| Compound | Space group | System | Method | Remark | Specific surface energy [J m-2] |
|---|---|---|---|---|---|
| monoclinic ordered Zr$_{1.5}$Ti$_{0.5}$MoN$_3$(110) surface | C2/m | t$_{film}$ = 8.9 Å | r2SCAN+D3(BJ) | - | 1.86 |
| rhombohedral SrMgSe$_2$(10-10) surface | R-3m | t$_{film}$ = 9.5 Å | DFT (LDA) | doubtful: it includes the strain energy of another functional's geometry | 0.84 |
| VNi2Ga | Fm-3m | (110) surface, 4.0 Å film | DFT-PBEsol | - | 1.97 |
| tetragonal SrZnAsF(100) surface | P4/nmm | t$_{film}$ = 4.1 Å | vdW-DF-C09 | doubtful: it includes the strain energy of another functional's geometry | 0.90 |
| La4InGa2 | R-3m | (10-11) surface, 8.9 Å film | PET-OMat-S (machine-learned potential) | - | 0.74 |
| Y4PdCu2Zn | R-3m | (11-20) surface, 9.8 Å film | DFT-HSE06 | doubtful: it includes the strain energy of another functional's geometry | 1.12 |
| cubic Mg$_3$Ga(111) surface | Pm-3m | t$_{film}$ = 12.4 Å | DFT-PBEsol | - | 0.63 |
| tetragonal Sc$_3$Zr(110) surface | P4/mmm | t$_{film}$ = 9.0 Å | DFT-PBEsol | - | 1.30 |
| TiMo2Ga2 | P4/mbm | (100) surface, 6.7 Å film | r2SCAN+SOC | doubtful: it includes the strain energy of another functional's geometry | 2.74 |
| monoclinic YScMn$_2$CSi$_2$(010) surface | Cm | t$_{film}$ = 5.5 Å | r2SCAN+rVV10 | - | 2.18 |
| hexagonal Na$_3$Sr$_3$Sb$_2$Bi(10-10) surface | P-62m | t$_{film}$ = 14.2 Å | MS1 | doubtful: it includes the strain energy of another functional's geometry | 0.62 |
| MgLaNi2P2 | P-3m1 | (11-20) surface, 5.9 Å film | DFT-PBEsol | - | 1.43 |
| AgSbSe3 | C2/m | (100) surface, 20.4 Å film | r2SCAN+SOC | doubtful: it includes the strain energy of another functional's geometry | 0.26 |
| rhombohedral Sc$_4$Pt$_2$AgZn(11-20) surface | R-3m | t$_{film}$ = 4.7 Å | DFT-PBEsol | - | 1.26 |
| monoclinic ordered Cs$_{0.5}$Rb$_{0.5}$InO(010) surface | Cm | t$_{film}$ = 7.1 Å | r2SCAN+D3(BJ)-ATM | doubtful: the cells may differ in a second way, such as a distortion that only some of them made, so their differences needn't come from the stated change | 0.32 |
| hexagonal Fe$_3$As(0001) surface | P6$_3$/mmc | t$_{film}$ = 10.5 Å | DFT-r2SCAN | - | 1.35 |